DFT results

* monoclinic zirconium oxide, interstitial Li atom (Li_i), lowest-energy state along the hop path: DFT (PBEsol) (remark: a rival form or path lies close; not checked against measurements) minimum principal component of the elastic dipole tensor, charge state +1, Fermi level at the valence band maximum (positive for expansion) -2.8 eV, P2 (principal elastic dipole components ordered P1 ≤ P2 ≤ P3, positive = expansive), q = +1, EF = E_VBM 2.1 eV, maximum eigenvalue of the elastic dipole tensor Pij for q = +1 and EF = E_VBM (positive = expansive) 7.1 eV
* amorphous InGaZnO4 (cooled at 270 K/ps), In atom (bonded to 5 O; 3.62 Å from the defect) at an O vacancy holding one H (charge -1; as H on metal; the missing O was bonded to 2 In, 1 Ga and 1 Zn; nearest metals In at 1.9 Å, Ga at 1.9 Å, Zn at 2.0 Å, In at 2.7 Å and Ga at 3.6 Å): r2SCAN meta-GGA (remark: such values missed their lab check, which had only other elements; a learned potential made the glass; it may ionize in a larger cell; metals trap two of the electrons, and in HSE06 such forms are almost never as stable as charge +1; the sign means little, as η is near 1) C_Q (e²qQ/h) of ¹¹⁵In 271 MHz, electric field gradient asymmetry parameter 0.96
* an N vacancy in a stack of amorphous HfO2 between TaN(001) electrodes, 4.5 Å inside the electrode from interface 1, at a site bonded to 6 Ta, 8.0×10¹³ per cm²: LAK (remark: one site in one model; not checked against measurements) defect formation energy for electrons exchanged with the electrode Fermi level, with respect to N2 molecules 0.49 eV
* aqueous Si(OH)3-OSiH3 + OH⁻ reaction (Si–O cleavage, SiO2 cluster model), 1 further explicit water, etchant at 1 mol/L, associative path: ωB97M-V/C-PCM//B3LYP-D4 (remark: this method missed its lab check; with so few waters the separated reactants lie too high, so the etchant seems too reactive) maximum Gibbs energy rise from the reactants or any minimum to a later transition state at 25 °C 41.7 kJ/mol, lg(k/s⁻¹) per bond from Eyring theory at 25 °C and c(etchant) = 1 mol/L 5.5
* TS geometry for migration of atomic oxygen into the Al3Sc(111) surface terminated by both Al and Sc, θ_O = 4.6 nm⁻² (4 atoms/cell), least-bound adatom between its lowest on-surface minimum and its lowest subsurface minimum at depth ≤ 2.15 Å, rest of the adlayer still adsorbed: rev-vdW-DF2 magnitude of the largest host-atom displacement from all O in the simulation cell 0.41 Å, total host strain energy E_strain from all O atoms in the cell 0.82 eV
* cleavage of the Si–N bond of the silicon nitride cluster model Si(OH)3-N(SiH3)2 by HF in aqueous solution, 3 additional explicit H₂O, etchant at 1 mol L⁻¹, associative reaction path: ωB97M-V/SMD//B3LYP-D4 (remark: this method missed its lab check) relative Gibbs energy of the post-reaction complex (25 °C, separated reactants as zero) -24.8 kJ/mol
* amorphous In-Ga-Zn oxide (In:Ga:Zn = 1:3:2), In atom (neighbours O at 2.09, 2.10, 2.22, 2.42 and 2.47 Å; nearest metal Zn at 3.14 Å; 2.26 Å from the defect) with the most spin in its sphere at an O vacancy (charge +1; the missing O was bonded to 1 In, 1 Ga and 1 Zn; nearest metals In at 2.3 Å, Zn at 2.3 Å, Ga at 2.6 Å, Zn at 3.2 Å and Ga at 3.6 Å): HSE06 on r²SCAN geometries (remark: not checked against measurements; a learned potential made the glass; it may ionize in a larger cell; this method's Ga and In couplings were 30 to 70% too small in two measured radicals; the isotropic part lacks core polarization; this form is never the stable one in HSE06) Fermi contact term for ¹¹⁵In 2573 MHz, A_min(¹¹⁵In) (hyperfine principal value of smallest magnitude) 2511 MHz, principal value of A(¹¹⁵In) with the second-largest magnitude 2514 MHz, ¹¹⁵In HFCC (largest-magnitude principal component) 2695 MHz
* pristine (100) surface of TiN, reaction Hf(MeCp)2Me(OMe) → Hf(MeCp)2Me* + OMe* (Hf(MeCp)2Me(OMe) = methoxo(methyl)bis(methylcyclopentadienyl)hafnium), lateral cell area 1.16 nm², under 10 Pa of gas: transition-state theory on rev-vdW-DF2//r²SCAN+rVV10 (remark: this method missed its lab check on sticking probabilities; with estimated vibrations) log10[k(250 °C)/s⁻¹] for the adsorbed precursor state reacting 3.1
* bond scission of adsorbed N(CH3)2 that gives CH3NCH2* and H* on rhodium (111): rev-vdW-DF2 C-H separation at the saddle point for the dissociating bond 1.47 Å, magnitude of the imaginary frequency at the transition state in the rigid-slab approximation 790 cm⁻¹, net Bader charge on the adsorbate in the activated complex -0.17 e, ΔE_ZPE‡ for the forward reaction -0.12 eV
* 4H-SiC in P63mc, Rh on Si's site, 4H polytype, hexagonal (h) Si site, charge +1, no free-carrier scattering, 1e20 defects/cm³, averaged over directions: HSE06 (partly with r²SCAN force constants) + T-matrix and Boltzmann transport (remark: the same calculation in r2SCAN missed its lab check on dopants that give free carriers; the defect's scattering is probably a little low; from a small supercell, whose images affect the defect strongly) κL (300 K, defect IFC perturbation only) 334 W/(m K)
* polar Pca2₁ ZrO2 with cation-site fractions of 6.25% Y and 6.25% Nb, (001) film, 0% biaxial strain, Zr28Y2Nb2O64 SQS cell, homogeneous polarization switching via Pbcm with O crossing the cation planes: r²SCAN+rVV10 (remark: not checked against measurements) polarization switching barrier 125.6 meV per formula unit, end-point energy difference of the switching path (final minus initial) at fixed dopant arrangement 0.5 meV per formula unit, Ps = ΔP/2 along the c axis 66.8 μC/cm2
* beta-silicon nitride in P63/m, Zn at the Si position (ZnSi), net magnetization 1 μB (q = +1), 2 μB (q = 0): DD-r²SCAN (remark: the spin is unsure) E(0/1+) - E_VBM 0.25 eV, E_CBM - E(0/1+) 6.70 eV
* ligand-transfer intermediate in the gas-phase reaction TiF4 + BH3 → TiHF3 + BH2F, singlet spin state, old bonds retained alongside the new: ωB97X-D3(BJ) entropy relative to the separated reactants at 298 K and 1 bar -133.4 J/(mol K), r(Ti–B) for the extra bond linking the two reactants 2.22 Å, Mayer bond order for the additional inter-reactant Ti-B bond 0.38, r(Ti–H) for the extra bond linking the two reactants 2.04 Å, Mayer bond order for the additional inter-reactant Ti-H bond 0.23, Σq_Hirshfeld (atoms of reactant 1) 0.03 e
* C in Fd-3m, Be on C's site: r2SCAN meta-GGA (remark: this charge state isn't settled) net atomic charge of Be from Bader analysis, defect charge state 0 1.62 e
* CH4 on amorphous SiO2 carrying OSiMe3 and OH at 2.1 and 2.1 per nm², respectively, non-dissociative adsorption, θ = 0.69 nm⁻²: r²SCAN+rVV10 (remark: one small patch, and a learned potential made the glass; the surface is metastable, as it has a lower form) minimum non-bonding separation of adsorbate H from surface Si 3.13 Å, largest-magnitude change in C-H bond length on adsorption (signed) 0.002 Å
* gas-phase reaction CH3C(CH2)NCH2 → CH2CNCH2 + CH3: optB88-vdW//PBE0-D3(BJ) (remark: not checked against measurements) enthalpy of reaction at 298 K 337.6 kJ/mol